First-principles data

Task: estimate the HSE06 result for Ti₂MoAl₃ in P2/m, No. 10.
Answer: cell volume per atom 16 Å³ per atom

Q: What does PBEsol+D3(BJ) give for K2NiF4-type Ca2SiO4 in I4/mmm (+1.6% uniaxial strain along [110])?
A: The calculated lowest direct bandgap is 5.033 eV.

Task: estimate the r2SCAN result for LiSr2O6I in R-3.
Answer: cell volume per atom 12 Å³ per atom

Q: What does PBEsol give for AuBiW₂O₈ in P1̄, No. 2 (remark: doubtful)?
A: The hole effective mass mh* harmonically averaged over directions is 2.863 m_0.